DFT results

At the r2SCAN+rVV10 level, a free-standing (-111) slab of monoclinic (P21/c) ZrO2 with 5 cation layers (each surface carrying 4 added H2O per 44 Å²) (remark: not checked against measurements) shows an average Bader charge on the cations of cation plane 1, counting inwards from the surface (mean of the two sides) of 2.68 e, an average Bader charge on the cations of cation plane 2, counting inwards from the surface (mean of the two sides) of 2.67 e and an average Bader charge on the cations of cation plane 3, counting inwards from the surface (mean of the two sides) of 2.68 e.

According to r2SCAN+rVV10, a free-standing (011) film of 4 cation layers cut from polar orthorhombic (Pca21) Hf0.5Zr0.5O2 (polar axis c, Hf and Zr in alternate planes, with 3 H2O taken up on each face and 1 × (H⁺ taken off on the positive face and H⁺ added on the negative face) per 37 Å² cell) (remark: not checked against measurements) has a layer-averaged cation Bader charge (cation layer 1, numbered from the positive face of the polarisation) of 2.67 e, a layer-averaged cation Bader charge (cation layer 2, numbered from the positive face of the polarisation) of 2.66 e, a layer-averaged cation Bader charge (cation layer 3, numbered from the positive face of the polarisation) of 2.67 e and a layer-averaged cation Bader charge (cation layer 4, numbered from the positive face of the polarisation) of 2.66 e.

According to r2SCAN+rVV10, an unsupported (111) nanosheet comprising 5 cationic layers of orthorhombic Pca21-HfO2 (polarization along c, 1 NH2⁻ adsorbed on the positive surface and 1 H⁺ on the negative surface per 45 Å² cell) (remark: not checked against measurements) has a layer-averaged cation Bader charge (cation layer 1, numbered from the positive face of the polarisation) of 2.63 e, a layer-averaged cation Bader charge (cation layer 2, numbered from the positive face of the polarisation) of 2.66 e, a layer-averaged cation Bader charge (cation layer 3, numbered from the positive face of the polarisation) of 2.67 e, a layer-averaged cation Bader charge (cation layer 4, numbered from the positive face of the polarisation) of 2.67 e and a layer-averaged cation Bader charge (cation layer 5, numbered from the positive face of the polarisation) of 2.64 e.